First-principles data

formula & symmetry & case & theory & result & observed \\
\hline
alpha-cristobalite SiO2 & P43212 & (100) surface, 7.6 Å film & PBEsol & calculated bandgap energy 5.63 eV & bulk SiO2 (phase not stated): band gap 9.0 eV (indirect) \\
Cd2SeS & P-4m2 & - & PBE & G$_{VRH}$ 14.91 GPa; Hill Young's modulus E$_H$ 40.69 GPa; mixing energy relative to CdSe and CdS in the F$\bar{4}$3m structure 5.750 meV atom⁻¹; Poisson's ratio ν$_H$ in the Hill approximation 0.365; isotropic aggregate V$_P$ 3.751 km/s; polycrystalline transverse sound velocity 1.731 km/s & - \\
wurtzite Si$_{0.5}$Ge$_{0.5}$ & - & (11$\bar{2}$0) surface plane, 9.9 Å film, hydrogen-capped & r²SCAN & valence band maximum below the vacuum level 4.77 eV & - \\
TiGeN$_2$O & Cc & - & PBE & E$_f$ -1.14 eV atom⁻¹ & - \\